r²SCAN gives the interstitial O₂ molecule in InGaZnO₄ (amorphous) (charge -1, as a superoxide ion, with O bonded to In at 2.43 Å, In at 2.62 Å, and O bonded to Ga at 2.10 Å, Zn at 2.16 Å) (remark: a learned potential made the glass) a O-O bond length of 1.316 Å, a highest harmonic wavenumber of the defect's atoms, with the host held of 1181 cm-1 and a mean Bader charge of that O of -0.41 e.